{"compound": "orthorhombic HfSiW", "space_group": "Pnma", "system": "Al-on-Si substitution, site fraction 1/8", "method": "DFT (r2SCAN)", "a [Å]": 6.938, "b [Å]": 3.494, "c [Å]": 8.200, "⟨d⟩ from the doped site to its 9 NNs [Å]": 2.716, "relative variation of the volume per atom [%]": 0.791}
{"compound": "tetragonal CaCdK2Sb2", "space_group": "P-4m2", "system": "Sn-on-Sb substitution, site fraction 1/8", "method": "DFT (r2SCAN)", "a [Å]": 4.977, "c [Å]": 8.458, "⟨d⟩ from the doped site to its 4 NNs [Å]": 3.089, "relative variation of the volume per atom [%]": 0.430}
{"compound": "antiperovskite CCo3Zn", "system": "Cd-on-Zn substitution, Cd doping level: 25%", "method": "DFT-PBEsol", "a [Å]": 3.707, "⟨d⟩ from the doped site to its 12 NNs [Å]": 2.672, "relative variation of the volume per atom [%]": 1.917}
{"compound": "cubic Co4ScZn", "space_group": "F-43m", "method": "DFT (r2SCAN)", "a [Å]": 6.764}
{"compound": "orthorhombic CaIrO3", "space_group": "Cmcm", "system": "Cl-on-O substitution (4-fold site), site fraction 1/18", "method": "DFT (r2SCAN)", "a [Å]": 3.193, "b [Å]": 9.885, "c [Å]": 7.441, "⟨d⟩ from the doped site to its 2 NNs [Å]": 2.224, "relative variation of the volume per atom [%]": 4.307}
{"compound": "tetragonal rutile O2V", "system": "P-on-O substitution, site fraction 1/16", "method": "DFT (r2SCAN)", "a [Å]": 4.850, "c [Å]": 2.863, "⟨d⟩ from the doped site to its 3 NNs [Å]": 2.336, "relative variation of the volume per atom [%]": 13.80}
{"compound": "2H delafossite CuGaO2", "system": "Ti-on-Ga substitution, site fraction 1/8", "method": "DFT-PBEsol", "a [Å]": 2.989, "c [Å]": 11.45, "⟨d⟩ from the doped site to its 6 NNs [Å]": 2.016, "relative variation of the volume per atom [%]": 1.178}
{"compound": "CdP2", "space_group": "Pna21", "system": "Fe substituting for Cd, 25% Fe", "method": "hybrid DFT (HSE06)", "a [Å]": 9.819, "b [Å]": 5.369, "c [Å]": 5.152, "⟨d⟩ from the doped site to its 4 NNs [Å]": 2.454, "relative variation of the volume per atom [%]": -3.538}
{"compound": "tetragonal GeHgRb2Se4", "space_group": "I-4", "method": "DFT-PBEsol", "a [Å]": 7.741, "c [Å]": 8.442}
{"compound": "trigonal In2N3Sc", "space_group": "P-3m1", "method": "DFT (r2SCAN)", "a [Å]": 3.269, "c [Å]": 7.909, "volumetric mass density [g/cm³]": 7.184, "average nearest-neighbor distance ⟨d_NN⟩ [Å]": 2.291, "shortest interatomic contact [Å]": 2.260}
{"compound": "galena (PbS)", "space_group": "Fm-3m", "observed": "a = 5.935 Å (rock salt, 300 K), density = 7500 kg/m³ (cubic, 299 K)", "method": "DFT (r2SCAN)", "a [Å]": 5.975, "volumetric mass density [g/cm³]": 7.450, "average nearest-neighbor distance ⟨d_NN⟩ [Å]": 2.987, "average distance from Pb to its 6 nearest neighbors [Å]": 2.987}
{"compound": "rhombohedral Pd4Sc2YZn", "space_group": "R-3m", "system": "Lu-on-Y substitution, site fraction 1/4", "method": "DFT (r2SCAN)", "a [Å]": 4.606, "c [Å]": 23.25, "⟨d⟩ from the doped site to its 8 NNs [Å]": 2.908, "relative variation of the volume per atom [%]": -1.072}
{"compound": "Cd3Hg3SeTe5", "space_group": "Cm", "system": "S substituting for Te (site 4 of 5), 10% S", "method": "DFT (r2SCAN)", "a [Å]": 23.63, "b [Å]": 4.566, "c [Å]": 7.887, "⟨d⟩ from the doped site to its 4 NNs [Å]": 2.597, "relative variation of the volume per atom [%]": -2.730}
{"compound": "B1 CaO", "system": "Ir-on-Ca substitution, site fraction 1/16", "method": "DFT (r2SCAN)", "a [Å]": 4.768, "⟨d⟩ from the doped site to its 6 NNs [Å]": 2.355, "relative variation of the volume per atom [%]": -1.670}
{"compound": "orthorhombic Ga3In3P4Sb2", "space_group": "Pmm2", "method": "DFT (r2SCAN)", "a [Å]": 4.160, "b [Å]": 4.162, "c [Å]": 17.80}
{"compound": "CaRuGa2", "space_group": "R-3m", "system": "Ir substituting for Ru, 1 in 8", "method": "DFT (r2SCAN)", "a [Å]": 4.203, "c [Å]": 15.73, "⟨d⟩ from the doped site to its 6 NNs [Å]": 2.524, "relative variation of the volume per atom [%]": -0.018}